First-principles data

## amorphous Al0.62Ti0.38O1.69
r²SCAN with HSE06's shift results
remark: a learned potential made the glass
computed optical band gap (Tauc): 4.145 eV
refractive index (633 nm): 1.990